{"formula": "Rh(C₂H₄)₂(acac)/O₂ thermal ALD process for Rh on Rh(111)", "case": "doses: 10 Pa for 2 s then 100 Pa for 10 s, with 5 s purges, acac: acetylacetonate", "xc": "a mean-field microkinetic model on optB88-vdW//rev-vdW-DF2 (worse than guessing on published processes)", "remark": "this model missed its lab check; depends on steps whose barriers are unknown; the model has no sink for the precursor's carbon, so any that stays limits growth; no growth of Rh, with solid RhO2 favoured; that may be false, as this functional puts deposition too far uphill; not yet steady", "net growth per cycle (GPC) of Rh at 100 °C [atoms/nm²]": 0.033}